r2SCAN predicts that K2Cu6P5 [I4/mmm] has a net magnetic moment of 0.00 μB/atom.

RPBE predicts that MgHf2N3 (10-12) [No. 164] (slab: large) has an adsorption energy of H by RPBE of -0.35 eV.

PBEsol predicts that KLa4In2N3 [R-3m] has a shear modulus of 24 GPa and a Young's modulus of 62 GPa.

r2SCAN predicts that the H_i defect in LaTi6N9 [No. 162] has a volume that one added H atom takes up of 0.1 Å³ and a change of the cell's net moment with one H atom added of 0.00 μB.

r2SCAN predicts that stannite Cu2BeSnS4 has a volume of 18.3 Å³/atom.

r2SCAN+rVV10 gives LaBiGeO6 [No. 149] a net magnetic moment of 0.00 μB/atom.

r2SCAN gives Zn4InAl5S12 (10-1) [No. 1] a surface energy of 0.57 J/m2.

r2SCAN+rVV10 gives Li6MgTe4 [No. 63] a net magnetic moment of 0.00 μB/atom.

r2SCAN gives H8Si9C4O15F6 [No. 1] a formation energy of -2.26 eV/atom.

PBEsol gives Hf4TaN4H [I4/m] a net magnetic moment of 0.00 μB/atom.

r2SCAN+rVV10 gives LiBaGaAl2N4 [No. 84] a net magnetic moment of 0.00 μB/atom.

r2SCANh predicts that Sr4Ag6MgHg(AsO4)6 [P-1] has a volume of 14.2 Å³/atom.

r2SCAN predicts that Mo3S3Br [No. 148] has a formation energy of -0.81 eV/atom.

r2SCAN+rVV10, for its lowest face gives CsGaO2 [No. 122] a surface energy of 0.91 J/m² and an ionisation energy of the face of 3.40 eV.

r2SCAN gives TlAgF2 (101) [No. 62] a surface energy of 0.20 J/m2.

HSEsol gives Mg11Hg4SnTe16 [No. 21] (spin polarization neglected) a formation energy of -0.74 eV/atom.